Simulation summary

Task: estimate the HSE06 hybrid DFT result for BaCrS$_{2}$(100) (P4/nmm, No. 129) (9.1 Å film).
Answer: maximum local spin moment 3.499 μB

Task: estimate the r2SCAN meta-GGA result for Bi substituting for Te (site 2 of 2) in Ba4SeTe3 (Pmmm) (1 in 12) (remark: doubtful).
Answer: maximum local spin moment 0.564 μB

Task: estimate the HSE12s result for ZrUS$_{2}$Se$_{2}$ (Pmn2$_{1}$, No. 31).
Answer: maximum local spin moment 1.853 μB

Q: What does r2SCAN+rVV10 give for CuTa$_{2}$O$_{6}$(100) (P-1, No. 2) (7.3 Å film) (remark: not the ground state)?
A: The maximum local spin moment is 0.693 μB.

Q: What does r2SCAN meta-GGA give for CrRu2Sn (R-3m)?
A: The maximum local spin moment is 2.633 μB.

Task: estimate the DD-r2SCANH result for a neutral F vacancy in Rb2ReFCl5 (I4mm) (36-atom cell) (remark: doubtful: the result may have an error that comes from the set-up or the analysis).
Answer: maximum local spin moment 2.743 μB

Task: estimate the r2SCANh result for a neutral native Te interstitial in Ag$_{2}$Te$_{3}$Mo$_{3}$O$_{16}$ (C2, No. 5) (24-atom cell) (remark: doubtful: differences from other cells or methods may come from unequal k-meshes, smearings or other settings).
Answer: maximum local spin moment 1.058 μB

Task: estimate the DFT-LDA result for W substituting for In in In2Si2O7 (C2/m) (1 in 6) (remark: doubtful: differences from other cells or methods may come from unequal k-meshes, smearings or other settings).
Answer: maximum local spin moment 2.279 μB

Q: What does DFT (PBEsol) give for substitutional Si on the Pd site in L12 FePd$_{3}$ (Pm-3m, No. 221) (1 in 24)?
A: The maximum local spin moment is 3.316 μB.

Task: estimate the DFT-LDA result for CoO (P6$_{3}$mc, No. 186) (remark: not the ground state).
Answer: maximum local spin moment 0.870 μB
Experiment gives CoO (NaCl type) an ordered moment of 3.8 μB (for Co, low temperature, type 2 structure, moment 11.5 deg from [001], neutron diffraction).

Q: What does r2SCAN meta-GGA give for Cu$_{2}$CrSiSe$_{4}$ (Fmm2, No. 42) (remark: doubtful)?
A: The maximum local spin moment is 3.826 μB.

Q: What does LDA (VWN) give for Rb2ReCl6 (Fm-3m) (remark: not the ground state)?
A: The maximum local spin moment is 1.866 μB.